Simulation summary

When HfCr3Al2C2 (P3m1) is calculated with DFT (PBEsol), the K0 is 179 GPa.

When Nb2MoAl (Pm-3m) is calculated with PET-MAD-S 1.6 (machine-learned potential), the K0 is 158 GPa.

We ran r2SCAN meta-GGA on Hf2Au4Cd3 (P-3m1) and found that its K0 is 124 GPa.

When NbW2 (Fd-3m) is calculated with PET-OMAD-S (machine-learned potential), the K0 is 247 GPa.

When LaNiRuGe2 (I-4m2) is calculated with MACE-MPA-0 (machine-learned potential), the K0 is 88 GPa.

When Ag2CuSn2 (I4/mmm) is calculated with DFT (PBEsol), the K0 is 74 GPa.

When Li2GeTe3 (P1) is calculated with r2SCAN meta-GGA, the K0 is 17 GPa.

When MoRu2Co (Cmcm) is calculated with MACE-MPA-0 (machine-learned potential), the K0 is 274 GPa.